DFT results

In the lab, bulk AgCl (Fm-3m) shows a smallest direct gap of 5.15 eV (single crystal, direct transition at zone centre). HSE06 hybrid DFT gives the (1 1 0) surface plane of rocksalt silver monochloride (11.9 Å slab) a calculated direct band gap of 2.566 eV.
EAM (force field) predicts that the (110) surface of L10 CoNi (space group P4/mmm) (3.4 Å film) has an E_surf of 3.03 J m-2.
DFT (PBEsol) gives InAlO3 (space group #155) a single-crystal elastic constant C44 of 83.02 GPa, a highest Gamma-point phonon wavenumber of the calculated cell of 668.0 1/cm, a polycrystalline Poisson's ratio ν (Hill average) of 0.305, an aggregate compressional wave velocity VP of 7.347 km/s, a vt (polycrystal) of 3.892 km/s and a ΘD (elastic) of 589.7 K.
rev-vdW-DF2 gives a 2D slab of CdNiTiTe4 (space group #160) (1L nanosheet) (remark: doubtful) an electron work function of 4.81 eV.